formula & space group & system & functional & remark & result \\
\hline
InGaZnO4 with an amorphous structure & - & O atom (bonded to 1 In, 1 Ga and 1 Zn; 3.67 Å from the defect) at interstitial H (charge -1; as a hydroxyl; nearest metals Ga at 2.5 Å, Ga at 2.7 Å, In at 2.8 Å, Ga at 3.2 Å and Zn at 3.2 Å) & LAK on r2SCAN geometries & such values missed their lab check; a learned potential made the glass; it may ionize in a larger cell; metals trap two of the electrons, and in HSE06 such forms are almost never as stable as charge +1; includes a lasting rearrangement of the glass & ¹⁷O quadrupole coupling constant (C_Q) 5.00 MHz \\
zinc-blende InP & F-43m & Ir on In's site, net spin 1 μB at charge +1 and 2 μB at charge 0 & DD-r2SCAN & the spin is unsure; such values missed their lab check & full width at half maximum of the emission band at 0 K for electron capture at charge +1 0.13 eV; spectral width of the emission at T = 0 K (h⁺ capture, initial q = 0) 0.13 eV \\
the aqueous cleavage of the Ge-O bond of GeH2(SiH3)-OH (a cluster model of SiGe) by H3PO4 & - & 3 further explicit waters, etchant at 1 mol/L, associative path & ωB97M-V/C-PCM//B3LYP-D4 & this method missed its lab check; the change with temperature is unreliable & log10(k_Eyring/s⁻¹) per bond at 80 °C with 1 mol/L etchant 3.8; log10(k_Eyring/s⁻¹) per bond at 160 °C with 1 mol/L etchant 3.8 \\
Al(111) with 5.4×10¹⁴ cm⁻² Cl adsorbed on the terrace & - & etch step *AlCl2 + *Cl → AlCl3(g) (the Al is an adatom, and takes Cl from the terrace), 1.10 nm² cell & r2SCAN+rVV10 & - & zero-point correction to the activation barrier -0.01 eV \\
the gas-phase reaction CHCCHCHCHO → CHCHCCH + HCO & - & - & r2SCAN+rVV10//PBE0-D3(BJ) & not checked against measurements & enthalpy change for the reaction at 298 K 399.1 kJ/mol \\
amorphous In-Ga-Zn oxide (In:Ga:Zn = 5:1:3) & - & Zn atom (with a share of the trapped electrons; neighbours O at 2.00, 2.05 and 2.46 Å; nearest metal Zn at 2.51 Å; 1.84 Å from the defect) at an O vacancy (charge 0; the missing O was bonded to 2 In and 2 Zn; nearest metals Zn at 1.7 Å, Zn at 1.8 Å, In at 2.4 Å, In at 2.7 Å and Zn at 2.7 Å) & r2SCAN & not checked against measurements; a learned potential made the glass; with the core hole its sign may differ & initial-state zinc 1s core-electron binding energy minus its mean value in the film without defects 1.03 eV; defect-induced initial-state shift in the Zn 1s binding energy of the same atom 0.38 eV \\
the gas-phase ion-pair formation e⁻ + MoO2(OiPr) → MoO2⁻ + OiPr⁺ (rearranged) + e⁻ & - & - & ωB97M-V//ωB97X-D3(BJ) & not checked against measurements & thermochemical reaction threshold ΔE(0 K) 7.98 eV \\
GaAs & - & complex formed by a substitutional yttrium impurity at the gallium site and a missing gallium atom, in the lowest form on its migration path & PBEsol & the same calculation in r2SCAN missed its lab check & minimum principal component of the elastic dipole tensor, charge state -3, Fermi level at the valence band maximum (positive for expansion) -7.6 eV; elastic dipole P_mid (intermediate eigenvalue, positive for outward expansion of the crystal), charge -3, EF = VBM 0.0 eV; maximum eigenvalue of the elastic dipole tensor Pij for q = -3 and EF = E_VBM (positive = expansive) 0.3 eV \\
porous OSG low-k dielectric (SiCOH) with Si:CH3 = 3:2 (represented by Si27C18O45H54) & - & one CO molecule, at one cell's bottleneck, centred 3.03 Å from the nearest atom of the undisturbed glass, closest contact O to H 2.97 Å & r2SCAN on r2SCAN+rVV10 geometries & not checked against measurements; the glass is a bond-switching model; the gas only turns or shifts at the saddle; the top is approximate, as no saddle converged & ETS − E_gas for permeation (TS: highest point of the easiest path through the glass, gas: free-gas reference state) -0.03 eV; Ea for diffusion (highest transition state on the easiest route through the glass vs. the most stable site) 0.03 eV \\
TaC & Fm-3m & dissolved Ni, rich limits set by the pure elements or spontaneous vacancies, ignoring other compounds & optB86b-vdW on r2SCAN geometries & the same calculation in r2SCAN missed its lab check; this route is in doubt & equilibrium activation energy Q for diffusion via Ta vacancies in the Ta-rich limit, measured from its lowest-energy site 8.18 eV; equilibrium Ea for Ta-vacancy-assisted diffusion from the ground-state site, C-rich 6.43 eV \\
amorphous SiO2 with 4.1 OH/nm² & - & reaction O-H* + SiH3(NiPr2) → O-SiH2(NiPr2)* + H2 (SiH3(NiPr2) = (diisopropylamino)silane), 1.45 nm² cell, gas at 10 Pa & transition-state theory on HSE06-D3(BJ)//r2SCAN+rVV10 & r2SCAN+rVV10 missed its lab check on sticking probabilities; one patch of a glass that a learned potential made; the adsorbed and transition states count from slightly different forms of the surface; the slab has a lower form; with estimated vibrations & log10 of the rate constant from the adsorbed state in s⁻¹ at 250 °C -3.9 \\
wurtzite phase of bulk Al0.67Sc0.33N & - & ordered alloy with zigzag chains of the rarer cation, at +1% biaxial strain in its (0001) plane & PBEsol on r2SCAN+rVV10 geometries & not checked against measurements & optical permittivity normal to (0001) 5.75 \\
a-In–Ga–Zn–O with cation ratio In:Ga:Zn = 1:1:4 & - & Zn atom (bonded to 4 O at 1.96 to 2.07 Å), defect-free, quenched sample 1 & LAK on r2SCAN geometries & such values missed their lab check; a learned potential made the glass & ⁶⁷Zn quadrupole coupling C_Q (eQV_zz/h) 30.8 MHz \\
wurtzite GaN with Zn on 8.33% of the cation sites and Si on 8.33% of the cation sites & - & (0001) film at 0% biaxial strain, one quasi-random Ga40Zn4Si4N48 cell, single domain & r2SCAN+rVV10 & not checked against measurements & 33 component of the piezoelectric stress tensor e 0.74 C/m2; 31 component of the piezoelectric stress tensor e -0.45 C/m2; 15 component of the piezoelectric stress tensor e -0.30 C/m2; piezoelectric stress constant e31,f of a clamped thin film -0.63 C/m2 \\
one Cr adatom on unsupported monolayer 1H-MoS2 with both S sites of one vertical column occupied by O & - & - & RPBE on r2SCAN+rVV10 geometries & not checked against measurements; the path crosses beside the opening; assumes that the spin changes freely & activation energy for penetration of the sheet from the site where it lands 2.48 eV \\
the gas-phase reaction Al(dmap)Cl2 → AlCl2 + dmap & - & dmap: 1-dimethylamino-2-propoxide & a collision-limit estimate on CCSD(T)//PBE0-D3(BJ) with Lindemann falloff & not checked against measurements & log10 of an upper bound on the rate constant in s⁻¹ at 300 °C, in 100 Pa of N2 -35.3 \\
Al substituting for Co at the coincidence interface of Si-terminated CoSi2(111) with Ru(0001) & - & one solute atom per 0.86 nm², matched at 7:13 surface cells, rotated by 5.2°, Ru strained by 2% and 2% & r2SCAN & this method missed its lab check; an idealized interface, with no sites tried inside the Ru; the conductor would break within itself first & free-surface minus interface segregation energy per solute atom (Rice-Wang, negative = embrittling), with the solute on the CoSi2 fracture surface 0.07 eV; areal change in work of separation caused by the solute (negative if embrittling), solute on the CoSi2 fracture surface 0.01 J/m^2 \\
polar orthorhombic (Pca21) HfO2 with Nd on 12.5% of the cation sites and compensating vacancies on 3.12% of the O sites & - & stress-free, one quasi-random Hf28Nd4O62 cell, lowest unconstrained path found for polarization reversal in 32 formula units & r2SCAN+rVV10 & the polar phase is strongly distorted; 4f levels left out & volume per cation site at the transition state 34.31 Å3; calculated bandgap energy (at the transition state) 4.2 eV \\
isolated slab with 6 metal-atom layers built from bulk P42/nmc ZrO2 in the (110) orientation & - & indexed on a 3.6 × 3.6 × 5.2 Å cell, with 2 × (O added as a peroxide) on each face per 26 Å² cell & r2SCAN+rVV10 & not checked against measurements; the k-mesh can miss a band edge & EA (bulk band edge, mean of both faces) 3.85 eV \\
dissociative ionization of gaseous GeHFCl2 into GeHFCl + Cl⁺ + 2 e⁻ by electron impact & - & - & CCSD(T)//ωB97X-D3(BJ) & not checked against measurements & thermochemical reaction threshold ΔE(0 K) 16.99 eV \\
polar orthorhombic HfO2 (space group 29) with cation-site Ca at 3.12% and compensating O vacancies on 1.56% of the O sublattice & - & (001) film at -3% biaxial strain, one quasi-random Hf31CaO63 cell, uniform polarization reversal through the tetragonal structure & PBEsol & the same calculation in r2SCAN+rVV10 missed its lab check; real films switch at far lower fields & intrinsic switching field from the maximum slope of the energy path, forward 15.4 MV/cm; ideal coercive field from the steepest point of the switching energy profile, backward 12.9 MV/cm \\
bare NiSi(010), in the setting Pnma, whose b is the shortest axis & - & Cl atom (bonded to Si of the surface) of reacted SiMe3Cl (split into C3H9Si (on Si) and Cl (on Si)), coverage 0.89 per nm² & RPBE ΔSCF on r2SCAN+rVV10 geometries & its lab check passed, but had no case like this; the thin slab distorts; the surface is metastable, as it has a lower form; other products may be lower & Cl 2p3/2 core-electron binding energy (CEBE) from EF on a scale anchored to one measured line 198.68 eV \\
adsorbed layer of (CH3)3CN on Si-terminated Mo5Si3(110) & - & 1.68 nm² cell & optB88-vdW//rev-vdW-DF2 & not checked against measurements & adlayer energy of formation normalized per adsorbate, 0.6 adsorbates per nm², reference gases CH4, NH3 and H2 1.31 eV; adlayer energy of formation normalized per adsorbate, 1.2 adsorbates per nm², reference gases CH4, NH3 and H2 1.31 eV; adlayer energy of formation normalized per adsorbate, 1.8 adsorbates per nm², reference gases CH4, NH3 and H2 1.30 eV; adlayer energy of formation normalized per adsorbate, 2.4 adsorbates per nm², reference gases CH4, NH3 and H2 1.40 eV; adlayer energy of formation normalized per adsorbate, 3.0 adsorbates per nm², reference gases CH4, NH3 and H2 1.59 eV; adlayer energy of formation normalized per adsorbate, 3.6 adsorbates per nm², reference gases CH4, NH3 and H2 1.85 eV \\
reaction in which water breaks the Si-Cl bond of aqueous SiCl3-Cl & - & 3 further explicit waters, in pure water, associative path & r2SCAN-D4/SMD//B3LYP-D4 & this method missed its lab check & free energy of activation ΔG_act (25 °C, max. rise from reactants or any prior minimum) 49.5 kJ/mol; log10(k_Eyring/s⁻¹) per bond at 25 °C in pure water 4.1 \\
bixbyite In2O3 & Ia-3, no. 206 & complex formed by a substitutional carbon impurity at the oxygen site and a missing oxygen atom, charge +1, spin 1/2, about C1 symmetry, nucleus: In with 5 O at 2.12 to 2.23 Å and 1 C at 2.45 Å, 2.45 Å from the atom with the most spin & PBEsol on HSE06 geometries & this charge is never the stable one; the isotropic part lacks core polarization & A_iso(¹¹⁵In) 364 MHz; anisotropic ¹¹⁵In hyperfine interaction constant b (A∥ = a + 2b) 31.0 MHz \\
Al2La & Fd-3m & 0.2 at.% excess Al & r2SCAN + dilute-defect thermodynamics & this method missed its lab check on diffusion in compounds; a lower path may exist & total effective activation energy Q for diffusion by La_i at 300 °C, sum of interstitial formation and migration terms 7.19 eV \\
NH overlayer on NiAl(110) with both Al and Ni exposed & - & 0.94 nm² cell & r2SCAN+rVV10//rev-vdW-DF2 & not checked against measurements; the surface itself rearranges; at best metastable in rev-vdW-DF2 & E_form per adsorbate (mean, 13.8 nm⁻², reference states NH3(g), H2(g)) 0.01 eV \\
RuF + O channel of gas-phase RuOF dissociation & - & - & ωB97M-V//ωB97X-D3(BJ) & not checked against measurements; unsure, as CCSD(T) disagrees; a ground state's spin is unsure & BDE at 0 K 4.90 eV \\
a-In–Ga–Zn–O with cation ratio In:Ga:Zn = 2:2:1 & - & O atom (bonded to 1 In and 2 Ga at 1.87 to 2.33 Å), defect-free, quenched sample 3 & HSE06 on r2SCAN geometries & such values missed their lab check; a learned potential made the glass & ¹⁷O quadrupole coupling constant (C_Q) 3.92 MHz \\
wurtzite GaN with Zn on 4.17% of the cation sites and Nb on 2.08% of the cation sites & - & stress-free, one quasi-random Ga45Zn2NbN48 cell, uniform polarization reversal through the layered hexagonal structure & r2SCAN+rVV10 & not checked against measurements & switching barrier Eb 442.1 meV per formula unit; energy of the polarization-reversed state with respect to the starting state, for a fixed dopant arrangement 0.7 meV per formula unit; half of the polarisation reversal 2P_s along the c-axis 133.1 μC/cm2 \\
amorphous solid PtSi & - & melt-quenched & r2SCAN on PBEsol geometries & a learned potential made the glass & D(EF) 0.28 states/(eV atom); energy above the Pnma crystal 0.192 eV/atom \\
HfCl4 adsorbed on the hydroxylated bixbyite Y2O3 (111) surface (3.1 bridging OH nm⁻²) & - & coverage 0.52 per nm², reacted: split into HfCl3 (on O and Y) and Cl (on Y), 1 Hf-Cl bond opened & ωB97M-V//r2SCAN+rVV10 & not checked against measurements; other products may be lower & reactive chemisorption energy, gas-phase reference (negative = exothermic) -5.65 eV \\